Crystal, Symmetry, Method, Result
YPdSi, Imm2, r2SCAN, d_NN(Pd–Si) 2.50 Å; d_NN(Y–Pd) 2.91 Å; d_NN(Y–Si) 2.95 Å
La₄Zn₃Sb₈, I4̄2m, r2SCAN+rVV10, avg. Bader vol. (La) 23.3 Å³; avg. Bader vol. (Zn) 16.6 Å³; avg. Bader vol. (Sb) 33.3 Å³
Sc₂CoGaC, P4/mmm, r2SCAN, R(450 nm) 48 %; R(550 nm) 51 %; R(633 nm) 53 %; R(650 nm) 53 %
RbPdTeO₆, P312, r2SCAN, mean atomic volume 16.6 Å^3/atom
Sc₅Ga₂Ge, I4/mcm, r2SCAN, (ρλ)_max (worst transport axis) 33.8 ×10⁻¹⁶ Ω m²; transport spin polarisation 11 %
Mn₃OF₈, P1̄, r2SCAN+U, average partial charge on manganese by Bader partitioning 2.10 e; average partial charge on oxygen by Bader partitioning -0.88 e; average partial charge on fluorine by Bader partitioning -0.68 e
MgPd₃Sn₃, R3̄, r2SCAN, perceptual lightness L* 79; color coordinate a* -2; CIELAB b* -5; C* 5
C₁₀H₁₃NOS, P1̄, r2SCAN+rVV10, electron effective mass 3.40 mₑ